Calculated properties

According to r2SCAN+rVV10, a (001) slab of RhIn4 (P4/mmm) (6.0 Å thin film) has a workfunction of 4.23 eV.
According to PBEsol+D3(BJ), a (0001) slab of gold (R-3m) (4.8 Å thin film) (remark: doubtful) has a workfunction of 5.67 eV. When Au (Fm-3m) is measured, the work function is 5.1 eV (photoelectric).
At the vdW-DF3-opt1 level, a (10-10) slab of LaAg3In2 (P63/mmc) (4.1 Å thin film) shows a workfunction of 4.05 eV.
At the HSE06 level, the (110) surface of Mg4La2AuAg (Amm2) (9.9 Å film) shows a workfunction of 3.41 eV.
According to PBEsol, a (001)-oriented film of HfNb2Ge (≈8-Å-thick layer, indices in the ordered crystal's lattice basis) has a workfunction of 4.26 eV.
According to r2SCAN, a (10-10) slab of Zr6CuTe2 (P-62m) (13.1 Å thin film) has a workfunction of 3.59 eV.
According to optB86b-vdW, the (100) surface of LaScTiIr2 (I-4m2) (8.5 Å film) has a workfunction of 3.47 eV.
At the r2SCAN+SOC level, a (010) slab of Zr3Pt3ZnAl2 (Amm2) (12.2 Å thin film) shows a workfunction of 3.99 eV.
According to PBEsol, a (010) slab of WSi3C4 (Cm) (4.6 Å thin film) has a workfunction of 4.86 eV.
At the v2-sregTM level, a (110) film of RuPtP (about 8 Å thick, with Ir for the outermost Pt) shows a workfunction of 4.92 eV.
According to r2SCAN, a (001) slab of CaMgIn (Pnma) (17.5 Å thin film) has a workfunction of 3.15 eV.
According to HSE06, a (001) slab of TaNb3O8 (Immm) (10.5 Å thin film) has a workfunction of 3.71 eV.
According to HSE06, a (11-20) slab of W2RuIr4Cu (P3m1) (5.5 Å thin film) has a workfunction of 4.71 eV.
At the r2SCAN+rVV10 level, a (10-10) slab of Sc2Fe3Cu (P63/mmc) (12.5 Å thin film) shows a workfunction of 3.44 eV.
At the r2SCAN+rVV10 level, a (110) slab of Ra2YMoO6 (Fm-3m) (11.9 Å thin film) shows a workfunction of 3.07 eV.
According to HSE06, a (100) slab of SrPdNiGa5 (Imm2) (10.0 Å thin film) has a workfunction of 4.04 eV.